- absorbed moisture (a single H2O, molecular or as two -OH groups) in InGaZnO₄ quenched to the amorphous state at 270 K/ps: HISS (remark: a learned potential made the glass; not checked against measurements, and a related check on crystals missed) standard deviation over sites beside voids of the energy as two hydroxyls less that as the whole molecule 0.51 eV